First-principles data

With r2SCAN on r2SCAN+rVV10 geometries, we obtain for the reaction Al-O + NH3 → Al-NH2 + H-O of one molecule with one Al-O bond in HfAl2O5 in non-crystalline form (search over bonds of this kind, lowest result) (remark: the same calculation in r2SCAN+rVV10 missed its lab check on reaction energies; a learned potential made the glass; the search is unsure in glasses with a metal; includes a lasting rearrangement of the glass) an E(product) − E(empty glass) − E(free molecule) of 0.20 eV.
Calculations on the tetragonal (P42/nmc) phase of ZrO2 doped with Y on 6.25% of cation sites, with 1.56% of the O sites vacant for charge compensation (zero external stress, random alloy modelled by one Zr30Y2O63 SQS) with r2SCAN+rVV10 yield a mean Bader net atomic charge on yttrium of 2.26 e, a mean Bader net atomic charge on zirconium of 2.70 e and a mean Bader net atomic charge on oxygen of -1.36 e.
Calculations on a free pair of neutral phosphorus and cadmium atoms (lowest-energy electronic solution found, classical scattering integral over the repulsive part of the pair potential, P impact on Cd at rest, energy as E_lab) with scalar-relativistic r2SCAN (remark: not checked against measurements) yield a Sn(E = 128 eV) of 165 eV Å², a Sn(E = 383 eV) of 305 eV Å², a Sn(E = 1276 eV) of 532 eV Å² and a Sn(E = 3827 eV) of 767 eV Å².
Calculations on tetragonal HfGeTe (P4/nmm, #129) (at the r2SCAN equilibrium geometry) with PBEsol + Boltzmann transport with a constant relaxation time (remark: the same calculation in r2SCAN missed its lab check on Hall coefficients for a constant mean free path; so anisotropic that a polycrystal's value can lie far from the mean) yield a 295 K ordinary Hall coeff. (low field, B along a, − for electrons, + for holes) of -3.39 ×10⁻¹⁰ m³/C, a normal Hall coefficient at 295 K in a weak magnetic field parallel to c (negative for n-type conduction) of 2.56 ×10⁻¹⁰ m³/C and an ordinary ⟨RH⟩ (295 K, B → 0, orientation average) of -1.41 ×10⁻¹⁰ m³/C.